Calculated properties

| compound | space group | system | theory | remark | result |
|---|---|---|---|---|---|
| tetragonal BaTiO<sub>3</sub> | P4mm, #99 | Co<sub>Ti</sub> | DFT (r2SCAN) | the perfect host is probably unstable at 0 K | d<sub>NN</sub>(Co–O) at q = +3 1.73 Å; Co dopant offset from the lattice site at q = +3 0.38 Å; d<sub>NN</sub>(Co–O) at q = +2 1.76 Å; Co dopant offset from the lattice site at q = +2 0.01 Å; d<sub>NN</sub>(Co–O) at q = -1 1.92 Å; Co dopant offset from the lattice site at q = -1 0.03 Å |
| tetragonal perovskite PbTiO<sub>3</sub> | - | Co<sub>Pb</sub> | DFT (r2SCAN) | this charge state isn't settled | d<sub>NN</sub>(Co–O) at q = 0 2.00 Å; Co dopant offset from the lattice site at q = 0 0.92 Å; d<sub>NN</sub>(Co–O) at q = -1 1.95 Å; Co dopant offset from the lattice site at q = -1 1.53 Å |